Calculated properties

Calculations on Ga2In3PAs4 (Imm2) with PBEsol yield a bulk modulus of 62 GPa.
Calculations on Al4SbAs3 (P-43m) with PBEsol yield a bulk modulus of 66 GPa.
Calculations on Mg6Ca2BaSb6 (P-31m) with PET-OMat-S (machine-learned potential) yield a bulk modulus of 37 GPa.
With PET-MAD-S 1.6 (machine-learned potential), we obtain for KFrF2 (R-3m) a bulk modulus of 27 GPa.
With PBEsol, we obtain for Cd3MgS2Te2 (P3m1) a bulk modulus of 47 GPa.
Calculations on Zn7MgS8 (P3m1) with PBEsol yield a bulk modulus of 75 GPa.
With r²SCAN, we obtain for Ba2SeTe (R-3m) a bulk modulus of 35 GPa.
With PBEsol, we obtain for Al2SrS2Se2 (Cccm) a bulk modulus of 37 GPa.
With r²SCAN, we obtain for NbRhAl2 (P4/mmm) a bulk modulus of 178 GPa.
Calculations on Nb3V2N5 (P-6m2) with PET-OMat-S (machine-learned potential) yield a bulk modulus of 323 GPa.
With EAM (force field), we obtain for PdWTi2 (P4/mmm) a bulk modulus of 187 GPa.
With PET-OMat-S (machine-learned potential), we obtain for GaNi4Ge3 (Im-3m) a bulk modulus of 130 GPa.
With PET-OMAD-S+D3(BJ) (machine-learned potential), we obtain for Zn2Si2P2SbAs (C2) a bulk modulus of 80 GPa.
Calculations on MgLi2GeSe3S (P1) with PBEsol yield a bulk modulus of 36 GPa.
With PBEsol, we obtain for Ni3Ir3Fe3V2Nb (P-1) (remark: doubtful) a bulk modulus of 254 GPa.
With PET-MAD-S 1.6 (machine-learned potential), we obtain for RbCsSc2Te4 (P-6m2) a bulk modulus of 32 GPa.